Simulation summary

clean NiSi(010) surface (indexed in Pnma with b as the shortest axis), surface Ni atom (bonded to 4 Si, and to O of the adsorbate; 0.2 Å above the adsorbate-free surface's top heavy atom) beside intact adsorbed Ti(OiPr)4, coverage 0.44 per nm² by r2SCAN ΔSCF on r2SCAN+rVV10 geometries (remark: its lab check passed, but had no case like this; the thin slab distorts; the surface is metastable, as it has a lower form; partly dissociated, with a bond stretched by over 18%) → Ni 2p3/2 binding energy shift relative to the substrate peak -0.75 eV, Ni 2p3/2 initial-state shift vs. the substrate line -0.70 eV, ΔBE_final(Ni 2p3/2) vs. substrate peak -0.05 eV